## glassy MgAl2O4, reaction Mg-O + H2O → Mg-OH + H-O of one molecule with one Mg-O bond, at one 2.05 Å bond picked as typical, with the attacked Mg bonded to 5 O, and the leaving O to 3 Al and 1 Mg at angles of 96°, 111° and 114° to the bond
r2SCAN+rVV10 results
remark: this method missed its lab check on reaction energies; a learned potential made the glass; other bonds change too; the search is unsure in glasses with a metal; the attacked bond doesn't fully break
ΔrG at 25 °C and gas partial pressures of 1 bar each: 1.24 eV
ΔrG at 400 °C and gas partial pressures of 1 bar each: 1.90 eV
ΔrG at 900 °C and gas partial pressures of 1 bar each: 2.74 eV

## non-crystalline Ga2O3, Ga atom (bonded to 5 O at 1.88 to 2.06 Å), defect-free, quenched sample 4
LAK on r2SCAN geometries results
remark: such values missed their lab check; a learned potential made the glass
⁷¹Ga quadrupole coupling constant (C_Q): 17.2 MHz

## NiF on Si-terminated NiSi2(111)
rev-vdW-DF2 results
remark: this method missed its lab check
E_form (ref. Ni(s), HF(g), H2(g)): -0.20 eV

## the product complex of the gas-phase abstraction MoH2Cp2 + Cl → MoHCp2 + HCl, doublet
PBE0-D3(BJ)//ωB97X-D3(BJ) results
remark: not checked against measurements
298 K enthalpy referenced to the isolated reactants: -188.8 kJ/mol

## β-Si3N4(0001) termination carrying 6.0 NH2 + 6.0 NH per nm², C atom (bonded to H, O and 2 C; one of 4 alike) of intact adsorbed Ti(OiPr)4, coverage 0.67 per nm²
r2SCAN ΔSCF on r2SCAN+rVV10 geometries results
remark: its lab check passed, but had no case like this
C 1s core ionization energy (relative to the vacuum level of the surface with no adsorbate, calibrated using one experimental peak): 290.42 eV

## halite-type Al0.67Sc0.33N with gallium replacing 16.7% of the host cations, stress-free, one quasi-random Al24Sc16Ga8N48 cell
HSE06 on r2SCAN+rVV10 geometries results
remark: not checked against measurements
VBM relative to wurtzite, aligned at the anions: 0.99 eV
conduction-band offset relative to the wurtzite phase, aligned at the anions: -0.90 eV

## thermal ALD of Rh on Rh(111) from Rh(MeCp)(chd), then NH3, then H2, doses: 10 Pa for 2 s then 100 Pa for 10 s then 100 Pa for 10 s, with 5 s purges, chd: 1,3-cyclohexadiene
a mean-field microkinetic model on r2SCAN+rVV10//rev-vdW-DF2 (worse than guessing on published processes) results
remark: this model missed its lab check; the model has no sink for the precursor's carbon, so any that stays limits growth; no sign that the precursor is stable; the slab's lower magnetic state isn't used
T_max of the ALD window (temperature scan from 50 to 400 °C): 400 °C

## wurtzite AlN, complex of an Al vacancy and H in an interstitial position, charge -2, Cs symmetry, local vibrational mode: the 3rd highest of 3, a bend or wag of H across its bond to N
PBEsol at r2SCAN's lattice results
harmonic vibrational wavenumber: 951 cm^-1

## the gas-phase dissociative ionization e⁻ + RuI2(CO)3 → RuI(CO)3 + I⁺ + 2 e⁻
PBE0-D3(BJ)//ωB97X-D3(BJ) results
remark: not checked against measurements; includes a large, rough spin-orbit shift
thermochemical threshold Eth(0 K): 12.38 eV

## cleavage of the Si–N bond of the silicon nitride cluster model Si(NHSiH3)3-NH2 by HCl in aqueous solution, 3 further explicit waters, etchant at 1 mol/L, its parts already together, an alternative to the lowest path found, direct path with no adduct
ωB97M-V/SMD//B3LYP-D4 results
remark: this method missed its lab check; ωB97M-V's Si-N barriers are far below those from measured etch rates
ΔG‡ at 25 °C (maximum rise in G from the reactants or any prior minimum): 57.6 kJ/mol

## amorphous InGaZnO4 of low density (4.75 g/cm³), In atom (neighbours O at 2.10, 2.17, 2.19 and 2.20 Å; H at 1.75 Å; nearest metal Ga at 2.95 Å; 1.75 Å from the defect) at interstitial H (charge -1; as H on metal; nearest metals In at 1.7 Å, Ga at 2.8 Å, Ga at 3.5 Å and Zn at 3.7 Å)
HSE06 ΔSCF on r2SCAN geometries results
remark: not checked against measurements; a learned potential made the glass; usually not the lowest form at this charge; without the cell's charged background, about 0.2 eV higher per unit of positive charge
In 3d core-level shift (CLS) from the mean In binding energy in the pristine film: -0.68 eV

## W(110) (clean surface), reaction HfCl4 → HfCl3* + Cl* at a full inhibitor layer of 1-hexyne (bound by BuCCH → C6H9* + ½ H2; 5.4 per nm²), less one molecule per cell,, 1.48 nm² cell
rev-vdW-DF2//r2SCAN+rVV10 results
remark: not checked against measurements; from a constrained structure, not a true saddle; the top may be a constrained point on the way into the layer
ETS relative to the separated reactants: 1.07 eV
ETS(inhibited) − ETS(uninhibited), each at its best site: 3.69 eV

## unsupported 5-cation-layer (111) slab cleaved from ferroelectric o-HfO2 (Pca21), polar axis c, with 3 HCl taken up on each face per 45 Å² cell
PBEsol on r2SCAN+rVV10 geometries results
remark: not checked against measurements; sensitive to the arrangement of H
vacuum-level shift on going from the negatively to the positively polarised face: -1.52 eV

## a-In-Ga-O (In:Ga = 3:1) containing an F_i defect, Fermi level at the conduction band minimum, against ½F2
r2SCAN results
remark: a learned potential made the glass; not checked against measurements
standard deviation of the defect formation energy across sites (q = -1): 0.20 eV

## the gas-phase dissociation GaCpMe → GaMe + Cp
r2SCAN-D4//ωB97X-D3(BJ) results
remark: not checked against measurements
dissociation energy at 0 K: 1.36 eV

## zinc-blende GaAs, Na in an interstitial position, charge +1
HSE06 (partly with r2SCAN force constants) + T-matrix results
remark: not checked against measurements; the defect's scattering is probably a little low; a weak resonance can come from the cell's size
frequency of resonant phonon scattering: 3.7 THz